When PdCdP4 in Pc is calculated with DFT (PBEsol), the mean distance from the Cd site to its 5 nearest neighbours is 2.639 Å.